First-principles data

| formula | space group | system | method | average nearest-neighbor distance ⟨dNN⟩ [Å] | geometric slab thickness excluding atomic radii [Å] | closest atom–atom distance [Å] |
|---|---|---|---|---|---|---|
| HfVO4 | P21 | (100) surface, 4.8 Å film | GGA-PBEsol | 1.889 | 4.181 | 1.724 |
| CoPd | #59 | (100)-oriented surface, film 5.3 angstroms in thickness | GGA-PBEsol | 2.414 | 4.021 | 2.357 |